First-principles data

an O vacancy with added 2 H near the interface of amorphous HfO2 on amorphous SiO2, 2.0 Å into the amorphous HfO2 from interface 1
functional: hybrid DFT (HSE06)
remark: one site in one model; shallow levels aren't counted; the passivant doesn't stay bonded at the defect; the defect moves or rebonds away from this site
stable charge with the Fermi level at the VBM of amorphous HfO2: 4 e
stable charge with the Fermi level at the CBM of amorphous HfO2: 0.00 e